| crystal | symmetry | system | method | 1D u$_{rms}$(O) at 0 K (r2SCAN+U) [angstrom] | 1D u$_{rms}$(O) at 298 K (r2SCAN+U) [angstrom] |
|---|---|---|---|---|---|
| NiO | Fm-3m | element: O | harmonic phonons (r²SCAN+U, with PBEsol+U's Born charges) | 0.0524 | 0.068 |